Calculated properties

hybrid DFT (HSE06) gives the Mn_Zr defect in monoclinic zirconium oxide in #14 (charge +1, spin 2, about C1 symmetry, nucleus: Zr with 7 O at 2.04 to 2.28 Å, 3.14 Å from the atom with the most spin) (remark: not checked against measurements) a quadrupolar coupling constant of ⁹¹Zr of -21.8 MHz and an asymmetry of the EFG tensor of 0.23.